DFT results

dissociative attachment process e + RuOF2 → F + RuOF⁻ in the gas phase; ωB97M-V//ωB97X-D3(BJ) (remark: not checked against measurements; a ground state's spin is unsure); thermochemical threshold energy at 0 K 2.20 eV
dissociative (e,2e) reaction of gas-phase SiCl3Br leading to neutral SiCl3 and the Br⁺ ion; PBE0-D3(BJ)//ωB97X-D3(BJ) (remark: not checked against measurements); thermochemical threshold energy at 0 K 15.58 eV
dissociative attachment process e + CF3CN → F + CF2CN⁻ in the gas phase, parent molecule: trifluoroacetonitrile; CCSD(T)//ωB97X-D3(BJ) (remark: not checked against measurements); thermochemical threshold energy at 0 K 3.08 eV
gas-phase dissociative ionization e⁻ + TiCp(OMe)2 → Ti(OMe)2⁺ + Cp + 2 e⁻; PBE0-D3(BJ)//ωB97X-D3(BJ) (remark: not checked against measurements); thermochemical threshold energy at 0 K 10.35 eV
H⁻ production by DEA to gas-phase PtH2 with PtH as the neutral fragment; B2GP-PLYP-D3(BJ)//ωB97X-D3(BJ) (remark: not checked against measurements; includes a large, rough spin-orbit shift); thermochemical threshold energy at 0 K 2.48 eV
gas-phase electron–SiH2I2 collision process yielding the SiHI2⁺ fragment ion, a neutral H atom and 2 free electrons; CCSD(T)//ωB97X-D3(BJ) (remark: not checked against measurements); thermochemical threshold energy at 0 K 11.03 eV
gas-phase electron-impact dissociative ionization SbH2(SiH3) + e⁻ → SiH3⁺ + SbH2 + 2e⁻; PBE0-D3(BJ)//ωB97X-D3(BJ) (remark: not checked against measurements); thermochemical threshold energy at 0 K 10.66 eV
gas-phase reaction e + TiH3Cl → TiH3⁺ + Cl + 2e with rearrangement of the fragment ion; CCSD(T)//ωB97X-D3(BJ) (remark: not checked against measurements; a large triples correction); thermochemical threshold energy at 0 K 11.80 eV
the gas-phase ion-pair formation e⁻ + ScBr2(NH2) → ScBr(NH2)⁺ + Br⁻ + e⁻; PBE0-D3(BJ)//ωB97X-D3(BJ) (remark: not checked against measurements); thermochemical threshold energy at 0 K 7.74 eV
gas-phase ion-pair formation e⁻ + HfCl4(OMe2) → HfCl4⁻ + Me2O⁺ + e⁻; r2SCAN-D4//ωB97X-D3(BJ) (remark: not checked against measurements); thermochemical threshold energy at 0 K 9.05 eV
gas-phase ion-pair formation e⁻ + AlH2Et → AlH2⁻ + C2H5⁺ + e⁻; r2SCAN-D4//ωB97X-D3(BJ) (remark: not checked against measurements); thermochemical threshold energy at 0 K 10.29 eV
electron-induced heterolytic cleavage NiBr2 → NiBr⁺ + Br⁻ in the gas phase; PBE0-D3(BJ)//ωB97X-D3(BJ) (remark: not checked against measurements; a ground state's spin is unsure); thermochemical threshold energy at 0 K 8.85 eV
dissociative (e,2e) reaction of gas-phase MoO2FCl leading to neutral MoOFCl and the O⁺ ion; CCSD(T)//ωB97X-D3(BJ) (remark: not checked against measurements; a large triples correction); thermochemical threshold energy at 0 K 19.78 eV
the gas-phase dissociative ionization e⁻ + SbH2(SiMe3) → SbH(SiMe3)⁺ (rearranged) + H + 2 e⁻; B2GP-PLYP-D3(BJ)//ωB97X-D3(BJ) (remark: not checked against measurements); thermochemical threshold energy at 0 K 10.24 eV
gas-phase dissociative ionization e⁻ + TiCl3(OPh) → TiCl3⁺ + OPh + 2 e⁻; PBE0-D3(BJ)//ωB97X-D3(BJ) (remark: not checked against measurements); thermochemical threshold energy at 0 K 12.14 eV
electron-induced heterolytic cleavage OsI4 → OsI3⁺ + I⁻ in the gas phase; CCSD(T)//ωB97X-D3(BJ) (remark: not checked against measurements); thermochemical threshold energy at 0 K 7.03 eV
gas-phase dissociative electron attachment e⁻ + SiMe(NMe2)3 → Si(NMe2)3 + CH3⁻; ωB97M-V//ωB97X-D3(BJ) (remark: not checked against measurements); thermochemical threshold energy at 0 K 3.99 eV
dissociative attachment process e + SiF2ClBr → Br + SiF2Cl⁻ in the gas phase; ωB97M-V//ωB97X-D3(BJ) (remark: not checked against measurements); thermochemical threshold energy at 0 K 1.38 eV
SnH2⁻ + C2H4⁺ ion-pair channel of gas-phase SnH2(C2H4) under electron impact; PBE0-D3(BJ)//ωB97X-D3(BJ) (remark: not checked against measurements); thermochemical threshold energy at 0 K 9.61 eV
gas-phase dissociative electron attachment e⁻ + GaMe(OMe)2 → GaMe(OMe) + OCH3⁻; ωB97M-V//ωB97X-D3(BJ) (remark: not checked against measurements); thermochemical threshold energy at 0 K 2.34 eV
gas-phase electron-impact dissociative ionization SbCl2(NCO) + e⁻ → NCO⁺ + SbCl2 + 2e⁻; ωB97M-V//ωB97X-D3(BJ) (remark: not checked against measurements); thermochemical threshold energy at 0 K 14.98 eV
gas-phase electron–TeO2Br collision process yielding the TeOBr⁺ fragment ion, a neutral O atom and 2 free electrons; ωB97M-V//ωB97X-D3(BJ) (remark: not checked against measurements); thermochemical threshold energy at 0 K 11.36 eV
dissociative attachment process e + MoClI → Cl + MoI⁻ in the gas phase; B2GP-PLYP-D3(BJ)//ωB97X-D3(BJ) (remark: not checked against measurements); thermochemical threshold energy at 0 K 2.53 eV
gas-phase electron–SiH(SiH3)2 collision process yielding the Si(SiH3)2⁺ fragment ion, a neutral H atom and 2 free electrons; CCSD(T)//ωB97X-D3(BJ) (remark: not checked against measurements); thermochemical threshold energy at 0 K 10.96 eV